Calculated properties

MoO(PhEt) adsorbed on Mo(321) precovered with 13.2 O per nm², 1.67 nm² cell, PhEt: ethylbenzene | r2SCAN+rVV10//rev-vdW-DF2 (remark: the same calculation in rev-vdW-DF2 missed its lab check on clean surfaces; the layer has a lower arrangement that the search missed) | formation energy w.r.t. Mo(s) + CH4(g) + H2O(g) + H2(g): 5.09 eV
As(Ga)3 dangling-bond defect near the GaAs(110)/HfO2 interface, 1.2 Å into the GaAs from interface 2, the lower (110) face of GaAs against HfO2, total charge 0, reaction: As• + NH3 → As-NH2 + H | r2SCAN+rVV10 (remark: one path at one site in one model; the released atom ends up bonded, not free; more than one step, with one saddle converged; not checked against measurements) | energy of the transition state with respect to the neutral dangling bond plus free NH3: 1.53 eV
Si(111), with one OH on each top Si atom, ordered monolayer of the aminosilane C14H16F17NSi (O-H* + R-SiMe2(NMe2) → O-SiMe2R* + HNMe2, R = 1H,1H,2H,2H-perfluorodecyl), 2.23 × 10¹⁴ molecules/cm², 2 per cell | rev-vdW-DF2 | gauche defect count of the molecular tails: 1 per cell | mean count of surface attachment bonds: 1 per molecule | average adsorbate–substrate bond length d(Si–O): 1.66 Å
gaseous Rh(NH2)2Cl | r2SCAN-D4//ωB97X-D3(BJ) | singlet–triplet energy difference (triplet minus singlet): 45.6 kJ mol⁻¹